With OFR2, we obtain for the neutral Xe interstitial in Rh2PtS4 (I41/amd) (28-atom cell) a density of states within about 0.4 eV of the Fermi energy of 0.407 states/eV per atom.

Calculations on ErH3O3 (P63/m) with MACE-MPA-0 (machine-learned potential) (remark: not the ground state) yield a ΔEf of -2.13 eV atom⁻¹. In the lab, it shows a formation enthalpy of -1425 kJ/mol, or -2.11 eV/atom (D0_19 type, 298 K).

Calculations on the neutral H interstitial in YbTlS2 (R-3m) (28-atom cell) with HSE yield a density of states within about 0.4 eV of the Fermi energy of 0.262 states/eV per atom.

With r2SCAN+D3(BJ), we obtain for S substituting for O in UO2F2 (R-3m) (1 in 14) a calculated largest gap near EF of 1.714 eV and a calculated energy of the lowest unoccupied state relative to the highest occupied state of 1.714 eV.

With r2SCAN+D3(BJ)-ATM, we obtain for a (11-20)-oriented HgNa2K2As2 surface (R-3m) (10.6 Å film) an ionization potential (IP) of 3.25 eV.

With GGA-PBEsol, we obtain for a neutral vacancy on the O sublattice (site 1 of 2) in MoSr3O6 (R-3) (40-atom cell) a net spin magnetization integrated over the cell of 2 μB.

With HSE, we obtain for a Pd-for-Rh substitution (8-fold site) in Ga3Rh4Sc (R-3m) (1 in 16) an energy of substitution of 0.70 eV.

With GGA-PBEsol, we obtain for TcTlCsFCl5 (Imm2) (remark: doubtful: the average over energy may be far from the value at the Fermi level itself, and can even change the other way) a density of states within about 0.4 eV of the Fermi energy of 0.877 states/eV per atom.